Calculated properties

Within RPBE on r2SCAN geometries, Si substituting for Ti at the unstable stacking fault for 1/3[-12-10] slip on (10-10) in Ti (P6_3/mmc) (remark: not checked against measurements) is found to have a segregation energy at the site closest to the fault plane (negative = bound) of 0.488 eV and a minimum segregation energy among sites near the fault, negative if attractive of -0.154 eV.

W(Hf)–V(O) in monoclinic HfO2 (P2_1/c) (on O bonded to 3 Hf at 2.08 Å on average, magnetization 3 μB per cell at charge -1 and 2 μB per cell at charge -2) was studied in r2SCAN (remark: the spin is unsure; the host also self-traps holes; such values missed their lab check), where its full width at half maximum of the emission band at 0 K for hole capture at charge -2 equals 0.47 eV.

Within rev-vdW-DF2, solid Ti(iPr-amd)(C5Me5)(Et) (molecular crystal in the P21/c structure, primitive cell of 8 formula units) is found to have a mean bond length ⟨d(Ti–N)⟩ of 2.070 angstrom, a mean bond length ⟨d(Ti–C)⟩ of 2.344 angstrom, a minimum intermolecular C–H distance of 2.65 angstrom, a min. intermol. C-C dist. of 3.27 angstrom and a min. intermol. H-H dist. of 2.19 angstrom.

An In atom (bonded to 5 O at 2.04 to 2.24 Å) in a-InGaO (In:Ga = 1:1) (quenched sample no. 6, free of defects) was studied in r2SCAN (remark: such values missed their lab check, which had only other elements; a learned potential made the glass), where its C_Q(¹¹⁵In) equals 314 MHz and its quadrupolar asymmetry parameter ηQ equals 0.75.

Within r2SCAN with half a core hole, an O atom (neighbours Zn at 1.90 Å (which has 3 O), Zn at 1.98 Å (4 O), Zn at 2.02 Å (4 O), In at 2.44 Å (6 O); 2.45 Å from the defect) at an O vacancy (charge +2; the missing O was bonded to 4 Zn; nearest metals Zn at 2.0 Å, Zn at 2.1 Å, Zn at 2.3 Å, Zn at 2.5 Å and Zn at 3.3 Å) in amorphous In-Zn oxide (In:Zn = 1:5) (1 eV broadening, energy scale calibrated to ZnO's measured peak) (remark: not checked against measurements; a learned potential made the glass; includes a lasting rearrangement of the glass) is found to have a X-ray absorption cross-section σ at O K-edge peak 1 of 2 of 0.91 Mb and an absolute height of the 2nd of 2 peaks in the oxygen K-edge absorption spectrum of 1.12 Mb.

An In atom (bonded to 6 O at 2.12 to 2.36 Å) in amorphous In-Ga-Zn oxide (In:Ga:Zn = 1:1:2) (defect-free, quenched sample 8) was studied in r2SCAN (remark: such values missed their lab check, which had only other elements; a learned potential made the glass; the sign means little, as η is near 1), where its C_Q(¹¹⁵In) equals -159 MHz and its quadrupolar asymmetry parameter ηQ equals 0.92.

Within HSE06 on r2SCAN+rVV10 geometries, Sc- and Cl-doped o-ZrO2 (Pca2₁), Sc on 3.12% of cation sites and Cl on 1.56% of anion sites (stress-free, one Zr31ScO63Cl SQS, homogeneous ferroelectric reversal, oxygen shifting across the cation planes via the Pbcm phase) (remark: not checked against measurements) is found to have a ferroelectric switching barrier of 145.7 meV per formula unit.

Within r2SCAN, an O atom (bonded to 2 In and 1 Ga; 2.90 Å from the defect) at an O vacancy (charge 0; the missing O was bonded to 2 In and 1 Ga; nearest metals Ga at 1.5 Å, In at 1.8 Å, In at 2.3 Å, Ga at 3.4 Å and Ga at 3.4 Å) in amorphous In-Ga oxide (In:Ga = 1:2) (remark: such values missed their lab check; a learned potential made the glass) is found to have a ¹⁷O NMR quadrupolar coupling parameter C_Q of 4.99 MHz and a quadrupolar asymmetry parameter ηQ of 0.46.

the reaction Ir(CH2CHCH2)3* → Ir(CH2CHCH2)2(CH2CCH2)* + H* on Ir(111) precovered with 3.7 NH per nm² (1.61 nm² cell) was studied in r2SCAN+rVV10//rev-vdW-DF2 (remark: the same calculation in rev-vdW-DF2 missed its lab check on clean surfaces' barriers; counts from the reactant's rearranged layer; the top may be too high, as its layer is in a higher form than the reactant's; the search may have missed a lower arrangement of the layer; the barrier may be too low, as DFT didn't follow the whole path; it binds differently on the clean surface), where its change in transition-state energy from the clean surface, with both energies relative to the gas equals 0.54 eV.

Within CCSD(T)//ωB97X-D3(BJ), the gas-phase dissociative ionization e⁻ + GaMe(NEt2) → GaMe⁺ + NEt2 + 2 e⁻ (remark: not checked against measurements) is found to have a reaction threshold energy from thermochemistry at 0 K of 9.48 eV.

Li(Zn)–S(O) in zincite (ZnO) (charge 0, spin 1/2, about Cs symmetry, nucleus: O with 4 Zn at 1.95 to 1.99 Å, 3.29 Å from the atom with the most spin, mean of 2 alike) was studied in DD-PBE0 on HSE06 geometries (remark: this charge is never the stable one), where its Fermi contact hyperfine coupling a_iso of ¹⁷O equals -2.51 MHz, its axial component of the ¹⁷O hyperfine tensor, (A∥ − A_iso)/2 equals -4.19 MHz, its ¹⁷O quadrupole coupling constant equals -0.81 MHz and its Voronoi atomic spin population ρ equals 0.023 electrons.

Hf diffusion by exchange with a vacancy in Au (Fm-3m) (Au-site substitutional–vacancy pair, vacancy also on the Au site) was studied in r2SCAN (remark: this method missed its lab check on differences between solutes), where its Ea for diffusion, equilibrium cv equals 1.80 eV and its Q at fixed vacancy concentration equals 1.37 eV.

B(Si)–Si(Hf) in hafnon (HfSiO4) (charge 0, spin 1/2, about C1 symmetry, nucleus: O with 1 Si at 1.59 Å and 1 Hf at 2.00 Å, 2.12 Å from the atom with the most spin) was studied in DD-PBE0 on HSE06 geometries (remark: a lower, rearranged state exists), where its Fermi contact hyperfine coupling a_iso of ¹⁷O equals -81.5 MHz, its axial component of the ¹⁷O hyperfine tensor, (A∥ − A_iso)/2 equals -40.4 MHz, its ¹⁷O quadrupole coupling constant equals 3.69 MHz and its Voronoi atomic spin population ρ equals 0.233 electrons.

Al(N(CH3)2)(CH3O)* on D0₂₃-ZrAl3(110) (Al-terminated) was studied in rev-vdW-DF2 (remark: this method missed its lab check), where its formation energy (reference states: Al(s), CH4(g), NH3(g), H2O(g), H2(g)) equals 0.08 eV.

A Se atom (bonded to 2 H, and to Al of the surface) of intact adsorbed H2Se on pristine α-Al2O3(0001) (surface coverage 0.73 nm⁻²) was studied in r2SCAN ΔSCF on r2SCAN+rVV10 geometries (remark: not checked against measurements; at best metastable, as a reacted form is lower), where its ΔBE(Se 3d5/2) vs. gas-phase H2Se (reference Se bonded to 2 H) equals -0.41 eV, its Se 3d5/2 binding-energy shift excluding final-state relaxation, relative to Se coordinated to 2 H in gaseous H2Se equals 1.05 eV and its core-hole screening part of the Se 3d5/2 CLS relative to Se coordinated to 2 H in an isolated H2Se molecule equals -1.46 eV.

Within rev-vdW-DF2, the transition state for diffusion of P into the Mo(111) surface (1.9 P atoms/nm², between its most stable site on the surface and that 2.15 to 4.3 Å deep) (remark: run without spin, though it may be magnetic; the saddle leads to a state with a displaced host atom) is found to have a largest shift in a host atom's position of 1.02 angstrom and an elastic energy of the host crystal of 4.38 eV.